Calculated properties

According to PBEsol+D3(BJ), Al4GaNPAs3 [Cm] (remark: doubtful: it includes the strain energy of another functional's geometry) has an excess enthalpy over a mechanical mixture of Cm Ga5NPAs3 and Cm Al5NPAs3 of 23.70 meV/atom.